Computed values

tetragonal SrBaZr2O6 (space group P4/mmm), [100] axis strained uniaxially by -0.75% by PBE0@PBE -> computed bandgap energy 5.79 eV
rhombohedral Cs2LiCoF6 (space group R-3m), (0001) biaxial strain, ε = -1% by GGA-PBEsol -> computed bandgap energy 0.00 eV
trigonal TiSn2S3Se3 (space group P3m1), (0001) biaxial strain, ε = +2.4% by PBE+D3(BJ) -> computed bandgap energy 0.22 eV
rhombohedral ScInN2 (space group R-3m), +1.6% biaxial strain parallel to (0001), zero out-of-plane strain by HSE03 -> computed bandgap energy 2.93 eV
BiAsTa2O4S4, 2D slab by GGA-PBEsol -> computed bandgap energy 2.21 eV
WMo2 (space group P-3m1), +2.4% biaxial strain in the (0001) plane by r2SCAN+rVV10 -> computed bandgap energy 0.00 eV
tetragonal HfZrO4 (space group P-4m2), at a pressure of 12 GPa by GGA-PBEsol -> computed bandgap energy 4.14 eV
PbSO3 (space group P21/m), +2% uniaxial strain along [001] by HSE06@PBE (remark: doubtful: the step to a band edge, which was taken from another method's bands, may not hold here) -> computed bandgap energy 4.39 eV
monoclinic PtNi2 (space group P2/m) by GGA-PBEsol -> computed bandgap energy 0.00 eV
rhombohedral ZrHfGeN (space group R3m), at the lattice parameters of ZrHfSiN by r²SCAN -> computed bandgap energy 0.00 eV
PbHgSe2, sheet, -1.5% biaxial strain in its plane by HSE03 -> computed bandgap energy 0.99 eV
Ni3Zn3Ge2 (space group Pm) by LDA -> computed bandgap energy 0.00 eV
tetragonal IrCu (space group P4/mmm) by r2SCAN+rVV10 -> computed bandgap energy 0.00 eV
rhombohedral ScAlO3 (space group R3c), at a pressure of 2 GPa by B3LYP -> computed bandgap energy 6.90 eV
orthorhombic TiMoCSn (space group Pmm2), at a pressure of 1.5 GPa by LDA -> computed bandgap energy 0.00 eV
cubic SrCaSn2O6 (space group Fm-3m), at a pressure of 7.5 GPa by revTPSS -> computed bandgap energy 2.19 eV